RPA@r2SCAN gives TiVMoPt (F-43m) a formation energy per atom of -0.45 eV/atom.

DFT (LDA) predicts that Al3BP2As2 (Pmm2) has a mean atomic volume of 18.8 Å^3/atom.

SevenNet-0 (machine-learned potential) gives SrSnF6 (Fm-3m) a bulk elastic modulus of 52 GPa.

DFT-PBEsol predicts that monoclinic KZrSbO5 (C2/c, No. 15) has a wavenumber of the lowest-lying optical phonon at the Brillouin zone centre (negative if imaginary) of 57.46 1/cm, a mean high-frequency relative permittivity of 3.921 and an isotropically averaged refractive index n(λ → ∞) of 1.980.

r2SCAN+D4 gives InAl2Te3 (C2/m) a mh* (harmonic average over directions) of 0.495 m_0.

AM05 predicts that Ba2Zn3CdO6 (C2) has a mean atomic volume of 14.0 Å^3/atom.

DFT-r2SCAN predicts that LaY3Pd4O10 (Pm) (-1.2% biaxial strain in the (001) plane) has an E(ε) − E(0) of 2.922 meV per atom and a mean biaxial stress (tension positive) of -3.074 GPa.

DFT-PBEsol gives rhombohedral Hf3PtS7Te (R3m, No. 160) a mean atomic volume of 22.2 Å^3/atom.

DFT-r2SCAN gives monoclinic CaAuO2 (C2/m, No. 12) (remark: without LO-TO splitting) a top zone-centre optical mode of 585 1/cm.

DFT-r2SCAN predicts that monoclinic RbScGeBr2Cl4 (C2, No. 5) has a mean atomic volume of 32.9 Å^3/atom.

DFT-r2SCAN predicts that K5AuBr4 (C2/m) has a mh* (harmonic average over directions) of 2.885 m_0.

PET-OMat-S (machine-learned potential) predicts that trigonal HfZrTiN3 (P3m1, No. 156) has a wavenumber of the lowest-lying optical phonon at the Brillouin zone centre (negative if imaginary) of 118.3 1/cm.

DFT (LDA) predicts that monoclinic CaCu2Sn2 (C2/m, No. 12) ([001] axis strained uniaxially by -0.5%) has a mean atomic volume of 20.0 Å^3/atom.

DFT (LDA) predicts that CrMo2Fe6Si3 (Immm) has an average DOS within approximately ±0.4 eV of the Fermi level of 1.024 states/eV per atom, a near-EF spin polarization of 57.13 % and a maximum site-projected spin moment of 1.432 μ_B.

DFT-PBEsol gives Ni3AgN (Pm-3m) an average DOS within approximately ±0.2 eV of the Fermi level of 1.042 states/eV per atom and a maximum site-projected spin moment of 0.000 μ_B.

LAK gives tetragonal TaPt2Ag (I4/mmm, No. 139) a mean atomic volume of 16.6 Å^3/atom.

DFT-PBEsol gives monoclinic ordered Mg0.8Cd0.2O (C2/m, No. 12) a bulk elastic modulus of 154 GPa.

DFT-PBEsol predicts that orthorhombic BeCd3Se2Te2 (Pmm2, No. 25) (in the unit cell of BeHg3Se2Te2) (remark: without LO-TO splitting) has a top zone-centre optical mode of 432 1/cm.

BEEF-vdW gives BaLa2Pt (R3m) (on the lattice of BaLa2Co) an average DOS within approximately ±0.2 eV of the Fermi level of 1.413 states/eV per atom and an avg. Fermi velocity vF of 1.922 10⁵ m/s.

MEAM (force field) gives Co3Ni (Pm-3m) a mean atomic volume of 11.0 Å^3/atom.

DFT-r2SCAN gives monoclinic TlNbOBr4 (C2, No. 5) (+5.4% [010]/[100] shear strain) a calculated electronic band gap of 1.30 eV.

rVV10 predicts that trigonal TaW2S2Se4 (P3m1, No. 156) has a wavenumber of the lowest-lying optical phonon at the Brillouin zone centre (negative if imaginary) of 16.12 1/cm.

r2SCAN+rVV10 predicts that Pb5Se4Te (R-3m) (remark: doubtful: it includes the strain energy of another functional's geometry) has a formation energy per atom of -0.65 eV/atom.

PET-OMat-S (machine-learned potential) gives tetragonal La3FeSb (P4mm, No. 99) a mean atomic volume of 29.0 Å^3/atom.